Formula	Symmetry	Method	Result
Cs2LaYZn2Te6	C2/m	optB86b-vdW	computed band gap 1.47 eV
ordered SnS1.25Se0.75	Pm, No. 6	PET-OMAD-S+D3(BJ) (machine-learned potential)	volume 22.1 Å³ per atom